{"formula": "4H-SiC", "sg": "P63mc", "case": "Ti on Si's site next to interstitial N, 4H polytype, charge 0, spin 1/2, on the quasi-cubic site of Si, about Cs symmetry", "xc": "HSE", "total carbon spin population [electrons]": 0.34, "total nitrogen spin population [electrons]": 0.50, "total silicon spin population [electrons]": 0.18, "total titanium spin population [electrons]": -0.01}